Computed values

| compound | space group | case | method | remark | result |
|---|---|---|---|---|---|
| zinc titanium nitride | P3m1, no. 156 | - | PET-OMat-S (machine-learned potential) | without LO-TO splitting | top zone-centre optical mode 688 cm⁻¹ |
| GeSb4S7 | P-3m1 | +1.5% biaxial strain in the (0001) plane | r2SCAN+rVV10 | - | average electron effective mass 0.24 m₀ |
| CoPd2NiSi4 | Pm, no. 6 | - | MACE-MPA-0 (machine-learned potential) | - | isotropic shear modulus μ (Hill approximation) 65.77 GPa; VRH Young's modulus 173.9 GPa; polycrystalline Poisson's ratio ν (Hill average) 0.322; longitudinal sound speed in the polycrystalline material 6.022 km s⁻¹; transverse wave speed c_T in a polycrystalline solid 3.087 km s⁻¹; Debye temperature Θ_D from the average sound velocity 434.3 K |
| RbNa2MnO4 | I-4, no. 82 | - | PBEsol | doubtful | harmonic average of the effective mass of holes over crystal directions 4.306 m₀ |